First-principles data

| Formula | Symmetry | Case | Method | Remark | Result |
|---|---|---|---|---|---|
| ordered Cs0.5Rb0.5HBrCl | C2 | - | SCAN+rVV10 | - | ΔE_mix vs. I422 CsRbH2Cl4 and I422 CsRbH2Br4 -6.692 meV/atom |
| Fe2PtNi | R-3m | (11-20) facet, 5.2 Å thick film | HSE12s | - | work function 4.22 eV |
| BaOsF6 | R-3m | Ca substituting for Ba, 1 in 4 | r²SCAN | - | net μ_spin per cell 8 μB; largest local magnetic moment (spin contribution) 1.208 μB |
| TaW3S5Se3 | P1 | neutral Se-on-S antisite (site 2 of 5), 24-atom cell, from the pure elements | r²SCAN+D3(BJ) | - | E_f 0.61 eV |
| Ir2In5 | C2/c | - | LDA | - | DOS within ~0.4 eV of E_F 0.292 states/eV per atom |
| Zr4InGe | P4/mcc | - | HSE | - | incompressibility 113 GPa |
| Fr2MoCl6 | Fm-3m | neutral Fr vacancy, 36-atom cell, from the pure elements | GGA-PBEsol | - | E_f 3.72 eV |
| Rb2PtTe2 | C2/m | Li substituting for Pt, 1 in 7 | r²SCAN | doubtful | net μ_spin per cell 0.154 μB; largest local magnetic moment (spin contribution) 0.075 μB |
| Ni2AuGa | - | (100) film, about 9 Å thick (on the ordered crystal's own axes), with Co for the outermost Ni | GGA-PBEsol | - | average distance from each atom to its closest neighbor 2.444 Å; z_max − z_min of the atomic positions 8.023 Å; separation between a replacement atom and the closest atom in the rest of the thin film 2.370 Å |
| NiCuAl2 | Fm-3m | - | HSE | - | DOS within ~0.2 eV of E_F 0.176 states/eV per atom; average v_F 13.31 10⁵ m/s |
| TlSe-type In0.5Ga0.5Te | - | substitutional Re impurity at the Ga site, 1 of 8 replaced | HSE | doubtful: it includes the strain energy of another functional's geometry | substitution energy 3.74 eV |
| CaWO4 | I41/a | (101) surface, 9.5 Å film | HSE | - | electron affinity χ 1.18 eV |
| KLiZnTe2 | I-4m2 | (100) surface, 8.7 Å film | HSEsol | - | calculated band gap 2.05 eV |
| TaSn3S4Se4 | P2/m | neutral S vacancy (next to 3 Sn), 24-atom cell | r²SCAN+D3(BJ) | - | DOS within ~0.4 eV of E_F 0.272 states/eV per atom |
| Ta2SnO6 | C2/m | - | HSE | - | calculated band gap 3.40 eV |
| TiNiAl5 | R3m | substitutional Ta impurity at the Ti site, 1 of 4 replaced | r²SCAN | - | substitution energy 0.19 eV |
| BaZn2Sb2 | P-3m1 | - | PET-OMAD-S (machine-learned potential) | - | lowest zone-center optical phonon frequency (negative if imaginary) 38.94 1/cm |
| CdZnGeO4 | Cm | neutral Cd vacancy (5-fold site), 28-atom simulation cell, with respect to the elemental phases | GGA-PBEsol | - | E_f 4.12 eV |
| PtSSe | P-3m1 | atomically thin sheet, 2-layer slab | BEEF-vdW | doubtful | ionization potential (IP) 6.70 eV |
| Pb5SnTe6 | P2/m | - | GGA-PBEsol | - | calculated largest E_g near the Fermi energy 0.377 eV; calculated gap between the highest occupied and lowest unoccupied levels 0.377 eV |
| Mn2Ni4Zn3 | C2/m | (100) facet, 11.2 Å thick film | HSEsol | - | calculated band gap 0.00 eV |
| CuCrO2 | C2/m | neutral H interstitial, 32-atom simulation cell, with respect to the elemental phases | r²SCAN | doubtful: it includes the strain energy of another functional's geometry | E_f 0.94 eV |
| LaCoBN | P4/nmm | (100) facet, 12.9 Å thick film | r²SCAN | - | specific surface energy 1.92 J/m2 |
| Ba3Fe2PbO9 | P-3m1 | - | GGA-PBEsol | - | formation energy -1.94 eV/atom |